DFT results

## a-InGaZnO4 model prepared by cooling at 3 K/ps, Ga atom (bonded to 4 O; 2.83 Å from the defect) at interstitial H (charge -1; as H on metal; nearest metals In at 1.8 Å, Ga at 2.1 Å, Ga at 2.6 Å, Ga at 2.8 Å and Ga at 2.8 Å)
HSE06 on r2SCAN geometries results
remark: such values missed their lab check; a learned potential made the glass; usually not the lowest form at this charge; includes a lasting rearrangement of the glass; the sign means little, as η is near 1
⁷¹Ga quadrupolar coupling constant C_Q: -10.5 MHz